Computed values

[transition-state theory on r2SCAN+rVV10] amorphous SiO2 with 4.1 OH per nm², MoO2Cl2 adsorbed on a full inhibitor layer of HCOOH (bound by HCOOH + OH* → CHO2* + H2O; 4.1 per nm²), 1.45 nm² cell (remark: not checked against measurements; one patch of a glass that a learned potential made; the slab has a lower form; with estimated vibrations): Arrhenius activation energy of molecular desorption at 400 °C = 0.81 eV, log10 of the prefactor of molecular desorption in s⁻¹ at 400 °C = 16.4, log10 of the first-order rate constant for molecular desorption in s⁻¹ at 250 °C = 8.5, log10 of the first-order rate constant for molecular desorption in s⁻¹ at 400 °C = 10.3, log10 of the first-order rate constant for molecular desorption in s⁻¹ at 550 °C = 11.4